[Boltzmann equation in r2SCAN, with Se's mass set to 127.6] CuAl4As3TeSe (space group Imm2), temperature: 300, mass of: Se, mass: 127.6: relative coherence contribution to the lattice thermal conductivity at 300 K (BTE, r2SCAN, one element's mass changed) = 0.73 %, 4-phonon to total scattering rate ratio τ_4ph⁻¹/τ_tot⁻¹ for heat-carrying modes with one element's mass rescaled (phonon BTE, r2SCAN, 300 K) = 16.9 %, κ-weighted median phonon MFP at 300 K with mass substitution on one element (Boltzmann transport, r2SCAN meta-GGA) = 67.5 nm, lattice thermal conductivity along the a axis at 300 K from the Boltzmann transport equation in r2SCAN with the atomic mass of one element changed = 14.45 W/(m K), b-direction κ_ph at 300 K from the Peierls–Boltzmann equation at the r²SCAN level, with one element assigned a different atomic mass = 14.87 W/(m K), κ_ph ∥ c (300 K, phonon BTE, DFT-r2SCAN, modified mass for one element) = 5.63 W/(m K)
[Boltzmann equation in r2SCAN, with Th's mass set to 140.1] O8Pd6Th (space group Fm-3m, cubic), temperature: 300, mass of: Th, mass: 140.1: relative coherence contribution to the lattice thermal conductivity at 300 K (BTE, r2SCAN, one element's mass changed) = 0.94 %, 4-phonon to total scattering rate ratio τ_4ph⁻¹/τ_tot⁻¹ for heat-carrying modes with one element's mass rescaled (phonon BTE, r2SCAN, 300 K) = 5.0 %, κ-weighted median phonon MFP at 300 K with mass substitution on one element (Boltzmann transport, r2SCAN meta-GGA) = 187.3 nm, lattice thermal conductivity along the a axis at 300 K from the Boltzmann transport equation in r2SCAN with the atomic mass of one element changed = 37.16 W/(m K), b-direction κ_ph at 300 K from the Peierls–Boltzmann equation at the r²SCAN level, with one element assigned a different atomic mass = 37.16 W/(m K), κ_ph ∥ c (300 K, phonon BTE, DFT-r2SCAN, modified mass for one element) = 37.16 W/(m K)
[Boltzmann equation in r2SCAN, with Se's mass set to 32.1] zinc-blende CdSe (space group F-43m), temperature: 300, mass of: Se, mass: 32.1: relative coherence contribution to the lattice thermal conductivity at 300 K (BTE, r2SCAN, one element's mass changed) = 1.40 %, 4-phonon to total scattering rate ratio τ_4ph⁻¹/τ_tot⁻¹ for heat-carrying modes with one element's mass rescaled (phonon BTE, r2SCAN, 300 K) = 39.7 %, κ-weighted median phonon MFP at 300 K with mass substitution on one element (Boltzmann transport, r2SCAN meta-GGA) = 201.3 nm, lattice thermal conductivity along the a axis at 300 K from the Boltzmann transport equation in r2SCAN with the atomic mass of one element changed = 10.98 W/(m K), b-direction κ_ph at 300 K from the Peierls–Boltzmann equation at the r²SCAN level, with one element assigned a different atomic mass = 10.98 W/(m K), κ_ph ∥ c (300 K, phonon BTE, DFT-r2SCAN, modified mass for one element) = 10.98 W/(m K)
[Boltzmann equation in r2SCAN, with Rh's mass set to 58.9] spinel MgO4Rh2, temperature: 300, mass of: Rh, mass: 58.9: relative coherence contribution to the lattice thermal conductivity at 300 K (BTE, r2SCAN, one element's mass changed) = 1.22 %, 4-phonon to total scattering rate ratio τ_4ph⁻¹/τ_tot⁻¹ for heat-carrying modes with one element's mass rescaled (phonon BTE, r2SCAN, 300 K) = 2.9 %, κ-weighted median phonon MFP at 300 K with mass substitution on one element (Boltzmann transport, r2SCAN meta-GGA) = 147.8 nm, lattice thermal conductivity along the a axis at 300 K from the Boltzmann transport equation in r2SCAN with the atomic mass of one element changed = 59.43 W/(m K), b-direction κ_ph at 300 K from the Peierls–Boltzmann equation at the r²SCAN level, with one element assigned a different atomic mass = 59.43 W/(m K), κ_ph ∥ c (300 K, phonon BTE, DFT-r2SCAN, modified mass for one element) = 59.43 W/(m K)
[Boltzmann equation in r2SCAN+rVV10, with Be's mass set to 29] BeHfSe2 (space group P63mc, hexagonal), temperature: 300, mass of: Be, mass: 29.0: relative coherence contribution to the lattice thermal conductivity at 300 K (BTE, r2SCAN, one element's mass changed) = 0.22 %, 4-phonon to total scattering rate ratio τ_4ph⁻¹/τ_tot⁻¹ for heat-carrying modes with one element's mass rescaled (phonon BTE, r2SCAN, 300 K) = 3.6 %, κ-weighted median phonon MFP at 300 K with mass substitution on one element (Boltzmann transport, r2SCAN meta-GGA) = 111.2 nm, lattice thermal conductivity along the a axis at 300 K from the Boltzmann transport equation in r2SCAN with the atomic mass of one element changed = 19.34 W/(m K), b-direction κ_ph at 300 K from the Peierls–Boltzmann equation at the r²SCAN level, with one element assigned a different atomic mass = 19.34 W/(m K), κ_ph ∥ c (300 K, phonon BTE, DFT-r2SCAN, modified mass for one element) = 11.70 W/(m K)
[Boltzmann equation in r2SCAN, with La's mass set to 200] Fe3IrLaSb12 (space group R-3, rhombohedral), temperature: 300, mass of: La, mass: 200.0: relative coherence contribution to the lattice thermal conductivity at 300 K (BTE, r2SCAN, one element's mass changed) = 5.00 %, 4-phonon to total scattering rate ratio τ_4ph⁻¹/τ_tot⁻¹ for heat-carrying modes with one element's mass rescaled (phonon BTE, r2SCAN, 300 K) = 7.0 %, κ-weighted median phonon MFP at 300 K with mass substitution on one element (Boltzmann transport, r2SCAN meta-GGA) = 29.9 nm, lattice thermal conductivity along the a axis at 300 K from the Boltzmann transport equation in r2SCAN with the atomic mass of one element changed = 2.89 W/(m K), b-direction κ_ph at 300 K from the Peierls–Boltzmann equation at the r²SCAN level, with one element assigned a different atomic mass = 2.89 W/(m K), κ_ph ∥ c (300 K, phonon BTE, DFT-r2SCAN, modified mass for one element) = 2.98 W/(m K)
[Boltzmann equation in r2SCAN, with Mg's mass set to 65.4] MgO6PtTe (space group P42nm, tetragonal), temperature: 300, mass of: Mg, mass: 65.4: relative coherence contribution to the lattice thermal conductivity at 300 K (BTE, r2SCAN, one element's mass changed) = 1.11 %, 4-phonon to total scattering rate ratio τ_4ph⁻¹/τ_tot⁻¹ for heat-carrying modes with one element's mass rescaled (phonon BTE, r2SCAN, 300 K) = 5.7 %, κ-weighted median phonon MFP at 300 K with mass substitution on one element (Boltzmann transport, r2SCAN meta-GGA) = 102.3 nm, lattice thermal conductivity along the a axis at 300 K from the Boltzmann transport equation in r2SCAN with the atomic mass of one element changed = 24.98 W/(m K), b-direction κ_ph at 300 K from the Peierls–Boltzmann equation at the r²SCAN level, with one element assigned a different atomic mass = 24.98 W/(m K), κ_ph ∥ c (300 K, phonon BTE, DFT-r2SCAN, modified mass for one element) = 32.67 W/(m K)
[Boltzmann equation in r2SCAN+rVV10, with Ra's mass set to 90] PoRa (space group Fm-3m, cubic), temperature: 300, mass of: Ra, mass: 90.0: relative coherence contribution to the lattice thermal conductivity at 300 K (BTE, r2SCAN, one element's mass changed) = 1.00 %, 4-phonon to total scattering rate ratio τ_4ph⁻¹/τ_tot⁻¹ for heat-carrying modes with one element's mass rescaled (phonon BTE, r2SCAN, 300 K) = 14.0 %, κ-weighted median phonon MFP at 300 K with mass substitution on one element (Boltzmann transport, r2SCAN meta-GGA) = 30.9 nm, lattice thermal conductivity along the a axis at 300 K from the Boltzmann transport equation in r2SCAN with the atomic mass of one element changed = 5.18 W/(m K), b-direction κ_ph at 300 K from the Peierls–Boltzmann equation at the r²SCAN level, with one element assigned a different atomic mass = 5.18 W/(m K), κ_ph ∥ c (300 K, phonon BTE, DFT-r2SCAN, modified mass for one element) = 5.18 W/(m K)
[Boltzmann equation in r2SCAN, with Au's mass set to 35.5] Al2Au2Ba3O5 (space group I213, cubic), temperature: 300, mass of: Au, mass: 35.5: relative coherence contribution to the lattice thermal conductivity at 300 K (BTE, r2SCAN, one element's mass changed) = 16.00 %, 4-phonon to total scattering rate ratio τ_4ph⁻¹/τ_tot⁻¹ for heat-carrying modes with one element's mass rescaled (phonon BTE, r2SCAN, 300 K) = 5.0 %, κ-weighted median phonon MFP at 300 K with mass substitution on one element (Boltzmann transport, r2SCAN meta-GGA) = 29.6 nm, lattice thermal conductivity along the a axis at 300 K from the Boltzmann transport equation in r2SCAN with the atomic mass of one element changed = 1.66 W/(m K), b-direction κ_ph at 300 K from the Peierls–Boltzmann equation at the r²SCAN level, with one element assigned a different atomic mass = 1.66 W/(m K), κ_ph ∥ c (300 K, phonon BTE, DFT-r2SCAN, modified mass for one element) = 1.66 W/(m K)
[Boltzmann equation in r2SCAN, with Li's mass set to 23] Li2WN2 (space group P63/mmc), temperature: 300, mass of: Li, mass: 23.0: relative coherence contribution to the lattice thermal conductivity at 300 K (BTE, r2SCAN, one element's mass changed) = 0.25 %, 4-phonon to total scattering rate ratio τ_4ph⁻¹/τ_tot⁻¹ for heat-carrying modes with one element's mass rescaled (phonon BTE, r2SCAN, 300 K) = 6.7 %, κ-weighted median phonon MFP at 300 K with mass substitution on one element (Boltzmann transport, r2SCAN meta-GGA) = 89.2 nm, lattice thermal conductivity along the a axis at 300 K from the Boltzmann transport equation in r2SCAN with the atomic mass of one element changed = 71.79 W/(m K), b-direction κ_ph at 300 K from the Peierls–Boltzmann equation at the r²SCAN level, with one element assigned a different atomic mass = 71.79 W/(m K), κ_ph ∥ c (300 K, phonon BTE, DFT-r2SCAN, modified mass for one element) = 14.27 W/(m K)
[Boltzmann equation in r2SCAN+rVV10, with Mo's mass set to 183.8] ordered MoSe1.5S0.5 (space group P-6m2, hexagonal), temperature: 300, mass of: Mo, mass: 183.8: relative coherence contribution to the lattice thermal conductivity at 300 K (BTE, r2SCAN, one element's mass changed) = 0.07 %, 4-phonon to total scattering rate ratio τ_4ph⁻¹/τ_tot⁻¹ for heat-carrying modes with one element's mass rescaled (phonon BTE, r2SCAN, 300 K) = 1.9 %, κ-weighted median phonon MFP at 300 K with mass substitution on one element (Boltzmann transport, r2SCAN meta-GGA) = 135.8 nm, lattice thermal conductivity along the a axis at 300 K from the Boltzmann transport equation in r2SCAN with the atomic mass of one element changed = 52.30 W/(m K), b-direction κ_ph at 300 K from the Peierls–Boltzmann equation at the r²SCAN level, with one element assigned a different atomic mass = 52.30 W/(m K), κ_ph ∥ c (300 K, phonon BTE, DFT-r2SCAN, modified mass for one element) = 1.18 W/(m K)
[Boltzmann equation in r2SCAN, with Hf's mass set to 28] HfO8W3 (space group P3m1, trigonal), temperature: 300, mass of: Hf, mass: 28.0: relative coherence contribution to the lattice thermal conductivity at 300 K (BTE, r2SCAN, one element's mass changed) = 1.09 %, 4-phonon to total scattering rate ratio τ_4ph⁻¹/τ_tot⁻¹ for heat-carrying modes with one element's mass rescaled (phonon BTE, r2SCAN, 300 K) = 1.8 %, κ-weighted median phonon MFP at 300 K with mass substitution on one element (Boltzmann transport, r2SCAN meta-GGA) = 122.6 nm, lattice thermal conductivity along the a axis at 300 K from the Boltzmann transport equation in r2SCAN with the atomic mass of one element changed = 22.73 W/(m K), b-direction κ_ph at 300 K from the Peierls–Boltzmann equation at the r²SCAN level, with one element assigned a different atomic mass = 22.73 W/(m K), κ_ph ∥ c (300 K, phonon BTE, DFT-r2SCAN, modified mass for one element) = 14.19 W/(m K)
[Boltzmann equation in r2SCAN, with Zn's mass set to 9] Be3Te4Zn (space group P-43m, cubic), temperature: 300, mass of: Zn, mass: 9.0: relative coherence contribution to the lattice thermal conductivity at 300 K (BTE, r2SCAN, one element's mass changed) = 1.00 %, 4-phonon to total scattering rate ratio τ_4ph⁻¹/τ_tot⁻¹ for heat-carrying modes with one element's mass rescaled (phonon BTE, r2SCAN, 300 K) = 9.0 %, κ-weighted median phonon MFP at 300 K with mass substitution on one element (Boltzmann transport, r2SCAN meta-GGA) = 120.8 nm, lattice thermal conductivity along the a axis at 300 K from the Boltzmann transport equation in r2SCAN with the atomic mass of one element changed = 39.39 W/(m K), b-direction κ_ph at 300 K from the Peierls–Boltzmann equation at the r²SCAN level, with one element assigned a different atomic mass = 39.39 W/(m K), κ_ph ∥ c (300 K, phonon BTE, DFT-r2SCAN, modified mass for one element) = 39.39 W/(m K)
[Boltzmann equation in r2SCAN, with Zr's mass set to 178.5] InLiPdZr (space group F-43m, cubic), temperature: 300, mass of: Zr, mass: 178.5: relative coherence contribution to the lattice thermal conductivity at 300 K (BTE, r2SCAN, one element's mass changed) = 1.82 %, 4-phonon to total scattering rate ratio τ_4ph⁻¹/τ_tot⁻¹ for heat-carrying modes with one element's mass rescaled (phonon BTE, r2SCAN, 300 K) = 13.2 %, κ-weighted median phonon MFP at 300 K with mass substitution on one element (Boltzmann transport, r2SCAN meta-GGA) = 31.7 nm, lattice thermal conductivity along the a axis at 300 K from the Boltzmann transport equation in r2SCAN with the atomic mass of one element changed = 10.89 W/(m K), b-direction κ_ph at 300 K from the Peierls–Boltzmann equation at the r²SCAN level, with one element assigned a different atomic mass = 10.89 W/(m K), κ_ph ∥ c (300 K, phonon BTE, DFT-r2SCAN, modified mass for one element) = 10.89 W/(m K)
[Boltzmann equation in r2SCAN, with W's mass set to 96] CaN2W (space group P63/mmc, hexagonal), temperature: 300, mass of: W, mass: 96.0: relative coherence contribution to the lattice thermal conductivity at 300 K (BTE, r2SCAN, one element's mass changed) = 0.16 %, 4-phonon to total scattering rate ratio τ_4ph⁻¹/τ_tot⁻¹ for heat-carrying modes with one element's mass rescaled (phonon BTE, r2SCAN, 300 K) = 3.5 %, κ-weighted median phonon MFP at 300 K with mass substitution on one element (Boltzmann transport, r2SCAN meta-GGA) = 113.7 nm, lattice thermal conductivity along the a axis at 300 K from the Boltzmann transport equation in r2SCAN with the atomic mass of one element changed = 82.41 W/(m K), b-direction κ_ph at 300 K from the Peierls–Boltzmann equation at the r²SCAN level, with one element assigned a different atomic mass = 82.41 W/(m K), κ_ph ∥ c (300 K, phonon BTE, DFT-r2SCAN, modified mass for one element) = 36.49 W/(m K)
[Boltzmann equation in r2SCAN, with As's mass set to 27] AlAsO4 (space group Cmmm, orthorhombic), temperature: 300, grain: 20, mass of: As, mass: 27.0: relative coherence contribution to the lattice thermal conductivity at 300 K (BTE, r2SCAN, one element's mass changed) = 0.57 %, 4-phonon to total scattering rate ratio τ_4ph⁻¹/τ_tot⁻¹ for heat-carrying modes with one element's mass rescaled (phonon BTE, r2SCAN, 300 K) = 4.2 %, κ-weighted median phonon MFP at 300 K with mass substitution on one element (Boltzmann transport, r2SCAN meta-GGA) = 48.3 nm, lattice thermal conductivity along the a axis at 300 K from the Boltzmann transport equation in r2SCAN with the atomic mass of one element changed = 65.65 W/(m K), b-direction κ_ph at 300 K from the Peierls–Boltzmann equation at the r²SCAN level, with one element assigned a different atomic mass = 32.31 W/(m K), κ_ph ∥ c (300 K, phonon BTE, DFT-r2SCAN, modified mass for one element) = 84.92 W/(m K)